Simulation summary

formula & method & Huang-Rhys factor S & Stark dipole [D] & triplet above the ground state [eV] \\
\hline
hBN with C on B(0,0) B(0,2) B(1,2) N(-1,-1) N(0,-1) N(0,1) & PBE & 2.41 & 21.9 & 1.18 \\